First-principles data

crystal; symmetry; case; functional; remark; result; observed
Y5HfZn6; Immm; -; HSE06; doubtful: it includes the strain energy of another functional's geometry; formation energy -0.33 eV per atom; -
MoPd2; I4/mmm; -; SevenNet-0 (machine-learned potential); -; volume 15.3 Å³ per atom; -
BaHfO6Sc2; P4/mmm; keeping the BaAl2HfO6 lattice; r²SCAN; doubtful; hole mass (harmonic mean over directions) 0.905 m_e; -
Sr2AuAl; R3m; -; MACE-MPA-0 (machine-learned potential); without LO-TO splitting; highest zone-center phonon 233 cm⁻¹; -
A-type Y2O3; P-3m1; -2.4% uniaxial strain along [1-100]; HSE06+BSE; -; refractive index at 589 nm with excitons 2.162; unstrained Y2O3 (Ia-3): refractive index = 1.92 (average index)
C9Si2Sn; P-4m2; -; GGA-PBEsol; -; computed band gap 0.00 eV; -
BaILuO6; P312; -; HSE06; -; computed smallest direct gap 3.998 eV; -
Ba2CdGe2O7; P-421m; on the lattice of Ba2CuGe2O7; r²SCAN; -; "mean distance to the nearest neighbour 1.932 Å; mean distance from the Cd site to its 4 nearest neighbours 2.141 Å"; -
chalcopyrite CuGaS2; I-42d; +1.5% uniaxial strain along [100]; PET-OMat-S (machine-learned potential); -; "energy relative to the unstrained cell 0.844 meV/atom; uniaxial stress, positive in tension 0.940 GPa"; -
Ba2TiGeO6; P4/mmm; -; HSE06; -; "density 6.676 g/cm³; mean distance to the nearest neighbour 2.116 Å; lattice constant a 5.549 Å; lattice constant c 3.968 Å; mean distance from the Ti site to its 6 nearest neighbours 1.989 Å"; -
CuAgPO3; Pc; -; r²SCAN; doubtful; static dielectric constant 7.7; -
CGe3Pb4; P3m1; -; LDA; -; density of states within about 0.2 eV of the Fermi level 0.292 states/eV per atom; -
Ag3PdSc4; P4/mmm; -; MS-B86bl; -; density of states within about 0.2 eV of the Fermi level 0.713 states/eV per atom; -
LiLa2AgO2S2; P-4m2; -; EV93; -; computed band gap 2.69 eV; -
Ca2O8Si3; C2/m; -0.5% biaxial strain parallel to (001); r²SCAN; -; "median energy of the optical transitions 13.23 eV; energy relative to the unstrained cell 0.517 meV/atom; mean in-plane stress, positive in tension -1.267 GPa"; -
AgBr6CuIr; R3; +2.4% biaxial strain parallel to (0001); r2SCAN+D3(BJ); -; "density of states within about 0.2 eV of the Fermi level 0.704 states/eV per atom; spin polarisation near the Fermi level -73.87 %; largest spin moment on one atom 0.374 μB; energy relative to the unstrained cell 7.078 meV/atom; mean in-plane stress, positive in tension 1.846 GPa"; -
AuCo2Sn; P4/mmm; -; WC; -; computed band gap 0.00 eV; -
Ca5Ir3S12; P-62m; uniaxial strain ε = -0.8% along [1-100]; HSE06; -; density of states within about 0.4 eV of the Fermi level 0.421 states/eV per atom; -
AlInSb2; P-4m2; P = 2 GPa; GLLB-SC; doubtful; electron effective mass 0.13 electron masses; -
CoGeLa; P4/nmm; in the ferromagnetic phase; HISS; -; computed band gap 0.00 eV; -
O8S2Sn; C2/m; -; rMGGAC; doubtful: the run may have ended in a false, metastable or unconverged electronic or spin state; computed band gap 4.36 eV; -
MgNi2Y; P6_3/mmc; -; r²SCAN; -; "density 5.603 g/cm³; mean distance to the nearest neighbour 2.666 Å; lattice constant a 4.373 Å; lattice constant c 8.256 Å; mean distance from the Ni site to its 11 nearest neighbours 2.792 Å"; -
H4I4SeTe3Zr4; R3m; -; PBE0; -; computed band gap 2.58 eV; -
Cu5In2; Cccm; on the lattice of Ag5In2; GGA-PBEsol; doubtful: a control may not isolate what it is meant to, or may not be quite as described; density of states within about 0.4 eV of the Fermi level 0.364 states/eV per atom; -